Relaxed structures from a DFT study of Sb on Al's site at the Al core of the 90° Shockley partial in AlSb (F-43m)

They can include metastable forms and reference structures, such as a clean host or a free molecule. Learned potentials proposed many of the starting structures, and made any amorphous part.

The defect in the dipole's cell (Al287Sb289, charge +2), relaxed in r2SCAN:
576
Lattice="21.3824 -21.4636 0.0156 23.9224 21.4636 -0.0279 0 0 17.4789" pbc="T T T"
Sb 22.242 -18.336 0.011
Al 24.734 -17.425 0.019
Sb 24.628 -14.752 0.01
Sb 17.069 -14.744 0.012
Al 19.596 -13.848 0.014
Al 27.11 -13.806 0.011
Sb 11.959 -11.179 0.025
Sb 19.562 -11.168 0.011
Sb 27.088 -11.146 0.003
Al 22.088 -10.277 0.009
Sb 22.128 -7.599 0.011
Sb 29.622 -7.613 0.001
Al 32.134 -6.753 0.024
Al 9.372 -6.692 0.023
Al 17.099 -6.698 0.002
Al 24.651 -6.699 0.006
Sb 32.194 -4.077 0.023
Sb 9.274 -4.002 0.028
Sb 17.233 -4.019 -0.002
Sb 24.784 -4.02 0.005
Al 4.168 -3.125 0.017
Al 19.802 -3.127 0.002
Al 27.311 -3.113 -0.003
Sb 20.175 -0.467 0.003
Al 1.227 0.457 0.018
Sb 23.037 3.126 0.001
Sb 38.587 3.088 0.013
Sb 8.281 3.151 -0.007
Sb 15.663 3.259 0.021
Al 25.574 4.04 -0.001
Al 41.109 4.041 -0.009
Al 18.158 4.089 0.011
Sb 33.328 6.649 0.037
Sb 18.209 6.74 0.011
Sb 25.692 6.715 0.002
Al 13.228 7.61 -0.012
Al 20.713 7.62 0.002
Al 28.229 7.599 0.008
Al 35.872 7.574 0.004
Sb 13.216 10.256 -0.013
Sb 20.73 10.284 0.007
Sb 28.267 10.281 0.003
Al 15.723 11.121 0.032
Al 23.234 11.187 -0.003
Al 30.8 11.169 0.017
Sb 23.189 13.862 -0.007
Sb 30.77 13.858 0.001
Al 18.185 14.671 -0.008
Al 25.699 14.757 -0.009
Sb 25.579 17.434 -0.02
Al 20.546 18.313 -0.019
Sb 3.788 -0.454 0.086
Al 8.57 0.48 0.09
Al 33.305 3.945 0.091
Sb 15.693 13.779 0.075
Al 34.715 -3.28 0.216
Al 15.126 0.671 0.314
Sb 35.249 -0.67 0.737
Al 12.785 0.704 1.447
Sb 37.894 -0.667 1.933
Sb 13.336 -3.904 2.03
Al 13.263 -6.616 2.122
Sb 31.344 -0.503 2.13
Al 26.477 0.467 2.108
Al 42.793 0.477 2.149
Sb 11.955 3.188 2.088
Al 9.467 7.645 2.131
Sb 18.485 -18.321 2.193
Al 20.995 -17.416 2.198
Sb 20.869 -14.744 2.194
Sb 28.359 -14.712 2.174
Al 15.753 -13.889 2.198
Al 23.379 -13.85 2.195
Sb 15.75 -11.185 2.191
Sb 23.342 -11.176 2.19
Sb 30.828 -11.172 2.168
Al 33.349 -10.357 2.185
Al 18.291 -10.281 2.198
Al 25.848 -10.271 2.192
Al 10.695 -10.243 2.214
Sb 33.338 -7.712 2.189
Sb 18.334 -7.59 2.204
Sb 25.881 -7.601 2.189
Sb 10.709 -7.526 2.205
Al 20.878 -6.703 2.196
Al 28.393 -6.72 2.183
Sb 5.487 -4.001 2.208
Sb 21.015 -4.022 2.202
Sb 28.494 -4.044 2.181
Al 38.26 -3.309 2.191
Al 31.005 -3.178 2.202
Al 15.983 -3.072 2.162
Al 23.56 -3.112 2.186
Sb 23.915 -0.446 2.169
Al 19.056 0.449 2.22
Sb 4.594 3.12 2.185
Sb 19.312 3.12 2.197
Sb 26.841 3.13 2.173
Al 37.183 3.894 2.196
Al 21.822 4.032 2.191
Al 29.42 3.999 2.182
Al 7.042 4.098 2.166
Al 14.402 4.174 2.163
Sb 37.134 6.613 2.181
Sb 21.932 6.704 2.188
Sb 29.508 6.687 2.186
Sb 14.462 6.807 2.193
Al 16.978 7.617 2.198
Al 24.446 7.616 2.187
Al 32.063 7.56 2.231
Sb 16.979 10.269 2.212
Sb 24.485 10.293 2.186
Sb 32.092 10.268 2.202
Al 19.477 11.163 2.192
Al 27.006 11.191 2.186
Sb 19.432 13.829 2.191
Sb 26.978 13.873 2.18
Al 21.923 14.741 2.18
Al 29.501 14.777 2.188
Sb 21.8 17.414 2.167
Al 24.287 18.329 2.164
Sb 23.934 21.001 2.165
Al 35.833 -6.86 2.302
Al 8.009 -3.056 2.253
Sb 16.557 -0.451 2.258
Al 5.083 0.467 2.256
Sb 34.537 3.035 2.326
Sb 35.795 -4.209 2.429
Sb 7.688 -0.379 2.432
Al 33.791 0.456 2.661
Sb 12.784 -0.419 3.945
Al 38.905 0.456 4.234
Sb 14.509 -7.523 4.344
Al 12.154 -3.016 4.263
Sb 27.591 -0.455 4.333
Sb 41.493 -0.461 4.274
Al 30.098 0.461 4.259
Sb 15.565 3.116 4.316
Al 41.105 4.032 4.344
Al 10.729 4.139 4.289
Sb 10.724 6.788 4.296
Sb 25.559 17.419 4.35
Al 20.547 18.335 4.345
Sb 22.248 -18.332 4.382
Al 24.742 -17.424 4.388
Sb 17.066 -14.753 4.377
Sb 24.624 -14.757 4.378
Al 19.595 -13.857 4.378
Al 27.118 -13.854 4.376
Sb 11.961 -11.189 4.39
Sb 19.565 -11.178 4.376
Sb 27.074 -11.191 4.372
Al 22.09 -10.285 4.375
Al 29.578 -10.322 4.359
Al 14.487 -10.236 4.366
Sb 29.575 -7.67 4.367
Sb 22.131 -7.608 4.374
Al 32.095 -6.893 4.374
Al 17.074 -6.662 4.385
Al 24.65 -6.702 4.372
Al 9.448 -6.555 4.392
Sb 32.091 -4.259 4.363
Sb 39.485 -4.103 4.404
Sb 17.174 -3.972 4.396
Sb 24.779 -4.027 4.367
Sb 9.479 -3.818 4.396
Al 4.139 -3.136 4.382
Al 19.767 -3.107 4.383
Al 27.3 -3.126 4.362
Sb 3.769 -0.465 4.376
Al 15.286 0.433 4.411
Al 1.243 0.465 4.354
Al 22.717 0.459 4.39
Sb 23.051 3.125 4.372
Sb 30.668 3.093 4.393
Sb 38.563 3.114 4.361
Sb 8.241 3.263 4.362
Al 18.07 4.015 4.369
Al 25.589 4.036 4.361
Sb 33.324 6.638 4.443
Sb 18.177 6.686 4.379
Sb 25.707 6.717 4.365
Al 20.685 7.587 4.371
Al 28.243 7.613 4.366
Al 35.872 7.561 4.374
Al 13.219 7.653 4.372
Sb 13.211 10.297 4.375
Sb 20.716 10.257 4.371
Sb 28.292 10.304 4.366
Al 15.732 11.112 4.405
Al 23.219 11.171 4.37
Al 30.828 11.217 4.376
Sb 15.714 13.758 4.447
Sb 23.178 13.846 4.364
Sb 30.837 13.925 4.364
Al 18.188 14.692 4.386
Al 25.685 14.745 4.362
Sb 20.156 -0.447 4.455
Al 33.292 3.932 4.511
Al 34.511 -3.306 4.606
Al 8.819 0.676 4.7
Sb 34.009 -0.685 5.145
Al 11.184 0.667 5.765
Sb 31.352 -0.673 6.311
Sb 11.922 3.17 6.435
Sb 30.831 -11.175 6.543
Sb 15.769 -11.149 6.549
Al 13.255 -6.605 6.545
Sb 13.314 -3.893 6.534
Al 30.958 -3.304 6.537
Sb 37.902 -0.512 6.471
Al 26.459 0.483 6.541
Al 42.773 0.463 6.465
Al 14.414 4.049 6.508
Sb 14.444 6.711 6.533
Al 9.477 7.635 6.494
Sb 26.967 13.853 6.544
Al 21.923 14.746 6.547
Al 29.488 14.751 6.542
Sb 21.803 17.424 6.533
Al 24.292 18.337 6.534
Sb 23.953 21.014 6.509
Sb 18.46 -18.332 6.56
Al 20.978 -17.429 6.566
Sb 20.858 -14.755 6.566
Sb 28.361 -14.709 6.572
Al 23.371 -13.862 6.565
Al 15.796 -13.839 6.562
Sb 23.331 -11.188 6.563
Al 18.308 -10.269 6.559
Al 25.838 -10.289 6.556
Al 33.341 -10.324 6.575
Al 10.695 -10.245 6.573
Sb 33.334 -7.677 6.585
Sb 18.349 -7.589 6.554
Sb 25.862 -7.622 6.559
Sb 10.707 -7.53 6.57
Al 28.374 -6.758 6.554
Al 35.841 -6.849 6.641
Al 20.89 -6.703 6.558
Sb 28.444 -4.094 6.555
Sb 5.463 -4.035 6.554
Sb 21.027 -4.028 6.553
Al 38.222 -3.193 6.566
Al 7.971 -3.071 6.556
Al 23.57 -3.117 6.554
Al 15.928 -3.041 6.599
Sb 23.935 -0.454 6.566
Sb 7.367 -0.449 6.643
Al 4.882 0.457 6.598
Al 18.841 0.455 6.622
Sb 4.595 3.13 6.557
Sb 19.279 3.11 6.556
Sb 26.824 3.143 6.555
Al 21.805 4.017 6.55
Al 29.385 4.032 6.553
Al 37.279 4.017 6.581
Al 7.057 4.099 6.566
Sb 21.925 6.694 6.554
Sb 29.495 6.712 6.56
Sb 37.193 6.702 6.557
Al 16.95 7.585 6.562
Al 24.444 7.601 6.55
Al 32.045 7.592 6.598
Sb 16.97 10.243 6.586
Sb 24.481 10.279 6.552
Sb 32.085 10.291 6.568
Al 19.473 11.137 6.557
Al 27.002 11.173 6.551
Sb 19.442 13.8 6.555
Sb 35.808 -4.198 6.718
Sb 34.742 3.086 6.7
Sb 16.225 -0.369 6.767
Al 35.473 0.5 7.023
Sb 11.143 -0.437 8.271
Al 11.791 -3.036 8.613
Al 39.151 0.447 8.603
Al 30.36 0.457 8.613
Al 10.745 4.12 8.615
Al 24.736 -17.427 8.75
Sb 24.63 -14.753 8.75
Al 27.115 -13.813 8.742
Sb 19.562 -11.167 8.75
Sb 27.09 -11.152 8.743
Al 14.495 -10.26 8.739
Al 22.088 -10.277 8.748
Al 29.599 -10.276 8.724
Sb 14.537 -7.561 8.712
Sb 22.127 -7.598 8.749
Sb 29.621 -7.612 8.74
Al 17.096 -6.695 8.742
Al 24.651 -6.699 8.745
Sb 39.476 -4.131 8.724
Sb 9.278 -3.997 8.75
Sb 17.229 -4.017 8.731
Sb 24.783 -4.019 8.743
Al 4.168 -3.125 8.748
Al 19.798 -3.127 8.742
Al 27.311 -3.113 8.735
Sb 20.164 -0.465 8.741
Sb 27.766 -0.453 8.661
Sb 41.655 -0.47 8.685
Al 22.695 0.462 8.726
Sb 8.308 3.129 8.713
Sb 23.035 3.126 8.739
Sb 30.701 3.114 8.711
Sb 15.644 3.265 8.729
Al 25.573 4.04 8.739
Al 41.108 4.041 8.731
Al 18.143 4.085 8.743
Sb 18.208 6.738 8.747
Sb 25.691 6.714 8.742
Sb 10.717 6.767 8.674
Al 13.225 7.612 8.711
Al 20.711 7.618 8.741
Al 28.228 7.599 8.747
Al 35.872 7.576 8.742
Sb 13.217 10.258 8.725
Sb 20.729 10.283 8.746
Sb 28.267 10.28 8.742
Al 23.233 11.186 8.736
Sb 23.189 13.862 8.733
Sb 30.771 13.858 8.736
Al 18.186 14.672 8.731
Al 25.698 14.757 8.729
Sb 25.579 17.433 8.719
Al 20.546 18.313 8.721
Sb 22.243 -18.337 8.752
Sb 17.068 -14.743 8.751
Al 19.596 -13.848 8.753
Sb 11.959 -11.176 8.762
Al 32.134 -6.754 8.763
Al 9.369 -6.68 8.754
Sb 32.195 -4.078 8.762
Sb 3.778 -0.457 8.826
Al 1.222 0.457 8.764
Al 8.663 0.45 8.766
Sb 38.586 3.088 8.753
Al 33.306 3.946 8.83
Sb 33.328 6.651 8.776
Al 15.723 11.123 8.769
Al 30.799 11.17 8.755
Sb 15.694 13.78 8.815
Al 34.716 -3.28 8.955
Al 15.124 0.677 9.051
Sb 35.249 -0.67 9.476
Al 12.723 0.701 10.07
Sb 37.893 -0.667 10.672
Sb 13.325 -3.877 10.753
Al 26.478 0.467 10.847
Sb 11.955 3.189 10.78
Al 9.465 7.651 10.843
Sb 18.484 -18.321 10.933
Al 20.995 -17.415 10.936
Sb 20.869 -14.744 10.933
Sb 28.362 -14.721 10.911
Al 15.753 -13.887 10.937
Al 23.378 -13.849 10.93
Sb 15.75 -11.183 10.929
Sb 23.342 -11.176 10.929
Sb 30.827 -11.167 10.906
Al 33.349 -10.357 10.921
Al 18.291 -10.28 10.937
Al 25.848 -10.271 10.928
Sb 33.338 -7.712 10.929
Sb 18.334 -7.59 10.942
Sb 25.881 -7.601 10.927
Sb 10.709 -7.522 10.936
Al 20.879 -6.703 10.935
Al 28.393 -6.72 10.922
Al 13.261 -6.601 10.865
Sb 5.484 -4.002 10.943
Sb 21.016 -4.022 10.939
Sb 28.494 -4.044 10.92
Al 38.259 -3.309 10.93
Al 31.005 -3.178 10.942
Al 15.986 -3.08 10.901
Al 23.561 -3.112 10.924
Sb 31.345 -0.503 10.869
Sb 23.915 -0.445 10.907
Al 42.789 0.477 10.892
Sb 4.6 3.12 10.922
Sb 19.308 3.119 10.928
Sb 26.842 3.13 10.911
Al 37.183 3.895 10.935
Al 21.82 4.031 10.928
Al 29.421 3.999 10.921
Al 7.052 4.084 10.855
Al 14.402 4.173 10.877
Sb 37.134 6.614 10.919
Sb 21.931 6.704 10.927
Sb 29.508 6.688 10.925
Sb 14.459 6.806 10.921
Al 16.977 7.615 10.932
Al 24.446 7.615 10.927
Sb 16.979 10.267 10.949
Sb 24.484 10.292 10.925
Sb 32.093 10.27 10.939
Al 19.477 11.162 10.931
Al 27.006 11.19 10.925
Sb 19.431 13.828 10.93
Sb 26.977 13.872 10.918
Al 21.923 14.74 10.919
Al 29.501 14.775 10.922
Sb 21.8 17.413 10.907
Al 24.286 18.328 10.902
Sb 23.928 21 10.909
Al 10.696 -10.241 10.951
Al 35.833 -6.86 11.041
Al 8.012 -3.076 10.969
Sb 16.549 -0.456 10.996
Al 19.054 0.448 10.965
Al 5.077 0.468 10.985
Al 32.063 7.561 10.97
Sb 7.7 -0.393 11.102
Sb 34.537 3.036 11.065
Sb 35.795 -4.209 11.168
Al 33.792 0.456 11.4
Sb 12.835 -0.47 12.605
Al 10.729 4.177 12.935
Al 12.125 -3.073 13.01
Sb 41.489 -0.462 13.014
Al 30.098 0.461 12.997
Al 38.902 0.456 12.974
Sb 15.573 3.127 13.037
Sb 10.717 6.816 13.028
Sb 22.25 -18.332 13.12
Al 24.743 -17.42 13.12
Sb 17.066 -14.754 13.115
Sb 24.622 -14.754 13.116
Al 19.594 -13.857 13.116
Al 27.116 -13.853 13.105
Sb 11.961 -11.188 13.128
Sb 19.565 -11.178 13.115
Sb 27.074 -11.191 13.109
Al 22.09 -10.285 13.114
Al 29.577 -10.321 13.097
Al 14.487 -10.236 13.105
Sb 29.574 -7.67 13.107
Sb 22.132 -7.609 13.112
Sb 14.511 -7.52 13.081
Al 32.095 -6.893 13.113
Al 17.078 -6.666 13.125
Al 24.651 -6.701 13.11
Al 9.447 -6.58 13.13
Sb 32.09 -4.259 13.103
Sb 39.484 -4.104 13.144
Sb 17.18 -3.975 13.133
Sb 24.78 -4.027 13.105
Sb 9.459 -3.838 13.129
Al 4.14 -3.139 13.117
Al 19.774 -3.109 13.123
Al 27.301 -3.126 13.101
Sb 3.773 -0.466 13.111
Sb 27.593 -0.455 13.071
Al 1.243 0.465 13.093
Al 22.722 0.459 13.129
Sb 23.051 3.126 13.109
Sb 30.668 3.093 13.132
Sb 38.562 3.114 13.101
Sb 8.244 3.306 13.105
Al 18.088 4.018 13.107
Al 25.589 4.036 13.099
Al 41.104 4.031 13.082
Sb 18.175 6.687 13.116
Sb 25.707 6.716 13.105
Al 20.686 7.587 13.111
Al 28.244 7.612 13.105
Al 35.872 7.561 13.113
Al 13.225 7.653 13.1
Sb 13.211 10.296 13.115
Sb 20.715 10.257 13.111
Sb 28.291 10.303 13.105
Al 15.733 11.111 13.142
Al 23.219 11.17 13.11
Al 30.827 11.212 13.115
Sb 23.178 13.846 13.104
Sb 30.831 13.921 13.102
Al 18.187 14.691 13.125
Al 25.686 14.744 13.1
Sb 25.559 17.419 13.089
Al 20.546 18.334 13.084
Sb 20.162 -0.448 13.195
Al 15.328 0.455 13.166
Sb 33.324 6.639 13.182
Sb 15.713 13.757 13.187
Al 34.511 -3.306 13.346
Al 33.292 3.932 13.25
Al 8.608 0.71 13.393
Sb 34.008 -0.685 13.884
Sb 11.166 0.688 14.574
Sb 31.352 -0.673 15.05
Sb 37.9 -0.513 15.211
Al 42.771 0.463 15.203
Sb 11.919 3.362 15.169
Al 9.472 7.639 15.239
Sb 23.952 21.014 15.247
Sb 18.46 -18.332 15.298
Al 20.978 -17.429 15.304
Sb 20.857 -14.754 15.305
Sb 28.354 -14.695 15.311
Al 23.37 -13.861 15.305
Al 15.797 -13.842 15.3
Sb 15.77 -11.152 15.285
Sb 23.33 -11.187 15.302
Sb 30.831 -11.172 15.283
Al 10.696 -10.252 15.314
Al 18.309 -10.272 15.298
Al 25.837 -10.288 15.293
Al 33.342 -10.325 15.315
Sb 33.334 -7.678 15.325
Sb 18.352 -7.591 15.293
Sb 25.861 -7.621 15.297
Sb 10.707 -7.535 15.313
Al 28.374 -6.758 15.294
Al 20.893 -6.705 15.297
Al 13.257 -6.623 15.288
Sb 28.444 -4.095 15.295
Sb 5.457 -4.039 15.296
Sb 21.031 -4.03 15.293
Sb 13.328 -3.9 15.269
Al 30.957 -3.303 15.277
Al 38.221 -3.193 15.306
Al 7.975 -3.111 15.3
Al 23.574 -3.117 15.294
Al 15.949 -3.044 15.34
Sb 23.939 -0.454 15.304
Al 4.874 0.463 15.331
Al 26.463 0.483 15.28
Sb 4.591 3.135 15.295
Sb 19.284 3.112 15.299
Sb 26.824 3.144 15.294
Al 14.508 4.047 15.263
Al 21.811 4.019 15.29
Al 29.386 4.032 15.292
Al 37.278 4.016 15.321
Al 7.042 4.119 15.324
Sb 14.432 6.711 15.275
Sb 21.926 6.695 15.294
Sb 29.495 6.712 15.299
Sb 37.192 6.701 15.297
Al 16.952 7.58 15.304
Al 24.445 7.601 15.289
Al 32.045 7.591 15.338
Sb 16.966 10.24 15.325
Sb 24.481 10.279 15.291
Sb 32.085 10.29 15.308
Al 19.471 11.133 15.297
Al 27.003 11.172 15.29
Sb 19.44 13.798 15.295
Sb 26.966 13.853 15.284
Al 21.922 14.744 15.286
Al 29.489 14.745 15.284
Sb 21.802 17.423 15.272
Al 24.291 18.337 15.273
Al 35.841 -6.85 15.38
Sb 7.376 -0.473 15.406
Al 18.858 0.456 15.365
Sb 34.741 3.086 15.44
Sb 35.807 -4.199 15.458
Sb 16.238 -0.371 15.514
Al 35.471 0.5 15.763
Sb 11.077 -0.47 17.223
Al 39.151 0.446 17.342
Al 11.816 -3.119 17.364
Sb 27.766 -0.453 17.401
Sb 41.655 -0.47 17.423
Al 30.359 0.456 17.353
Sb 10.714 6.776 17.419
Al 14.498 -10.27 17.476
Al 29.6 -10.277 17.469
Sb 14.543 -7.573 17.451
Sb 39.476 -4.131 17.463
Al 22.703 0.462 17.465
Sb 30.7 3.113 17.45
Al 10.717 4.13 17.45
